DFT results

formula	symmetry	system	theory	remark	result
Pt4Hg	R-3m	-	HSE06 hybrid DFT	-	density of states within about 0.2 eV of the Fermi level 0.878 states/eV per atom
α-titanium	P63/mmc	-0.5% uniaxial strain along [11-20]	GFN1-xTB (tight binding)	without LO-TO splitting	highest zone-center phonon frequency 307 cm-1